Computed values

Experiment gives B2O3 (amorphous) a thermal conductivity of 0.58 W/(m K) (300 K). Calculations on α-B₂O₃ (temperature: 300) with HSE06 yield a lattice thermal conductivity along the most conductive direction at room temperature from the Boltzmann transport equation with HSE06 of 8.63 W/m·K, a Tr(κ_L)/3 of the isotope-pure crystal at room temperature from the phonon Boltzmann equation with HSE06 of 7.13 W/m·K, a four-phonon scattering fraction for heat-carrying phonons at room temperature (BTE, HSE06) of 15.7 %, a HSE06 BTE mean free path Λ_50 at 50% thermal conductivity accumulation at room temperature of 8.2 nm, a lattice thermal conductivity κ_a at room temperature (Boltzmann transport, HSE06 hybrid functional) of 8.63 W/m·K and a b-axis lattice thermal conductivity at room temperature (HSE06, phonon BTE) of 8.63 W/m·K.